Task: estimate the RPBE on r2SCAN geometries result for one impact of a neutral 25 eV Xe atom on F-bearing amorphous SiO2, rearranged (normal incidence, aimed 0.1 Å from the highest Si atom, on a line passing 0.89 Å from an F 0.8 Å above the top and 0.10 Å from an Si 0.4 Å below the top, slab at 0 K) (remark: not checked against measurements; one trajectory, not a mean; a learned potential made the glass).
Answer: post-impact energy of the relaxed slab and all species leaving it, kinetic energy excluded, with respect to the original slab and the isolated projectile 4.97 eV

Q: What does DFT (r2SCAN) give for one impact of a neutral 25 eV Xe atom on initially clean Si(100)-p(2×2) buckled-dimer surface with F at a coverage of 13.5 × 10¹⁴ cm⁻² (at normal incidence onto a 0 K slab, aimed 0.1 Å from the highest Si, flight line 1.30 Å from F (height 0.8 Å above the top) and 1.50 Å from F (height 0.6 Å above the top)) (remark: not checked against measurements; the slab is thin for this impact; one trajectory, not a mean)?
A: The post-impact energy of the relaxed slab and all species leaving it, kinetic energy excluded, with respect to the original slab and the isolated projectile is 5.46 eV.